DFT results

[DD-PBE0 on HSE06 geometries] alpha-Al₂O₃ (R3̄c), chlorine replacing oxygen next to calcium replacing aluminum (ClO–CaAl), charge +1, spin 1/2, about C1 symmetry, nucleus: Al with 6 O at 1.78 to 2.22 Å, 2.22 Å from the atom with the most spin (remark: the isotropic part lacks core polarization): isotropic hyperfine parameter a for ²⁷Al = -24.5 MHz, b(²⁷Al) = (A∥ − A_iso)/2 = 0.49 MHz
[PBEsol on HSE06 geometries] 2H-AlN, aluminum monovacancy next to magnesium replacing aluminum (VAl–MgAl), charge -1, spin 3/2, about Cs symmetry, nucleus: Al with 4 N at 1.87 to 1.89 Å, 3.74 Å from the atom with the most spin, mean of 2 alike (remark: the isotropic part lacks core polarization): isotropic hyperfine parameter a for ²⁷Al = -7.21 MHz, b(²⁷Al) = (A∥ − A_iso)/2 = 0.33 MHz